First-principles data

Compound & Space group & Method & Result \\
\hline
monoclinic In$_{5}$C$_{3}$ & P2 & DFT-r2SCAN & theoretical density 6.07 g/cm³; crystal binding energy relative to isolated atoms 4.34 eV/atom; density of states at the Fermi level 0.27 per eV per atom \\
orthorhombic RuV$_{2}$O$_{7}$ & Pnna & r2SCAN+rVV10 & E$_{form}$ -2.1 eV/atom \\
tetragonal CsFeTe$_{2}$ & I-4m2 & r2SCAN+rVV10 & theoretical density 5.26 g/cm³; E$_{hull}$ (compound itself excluded from the hull) 87 meV atom⁻¹; crystal binding energy relative to isolated atoms 3.26 eV/atom \\
orthorhombic manganese selenite (MnSeO$_{3}$) & Pnma & r2SCAN+U & bulk elastic modulus 88 GPa \\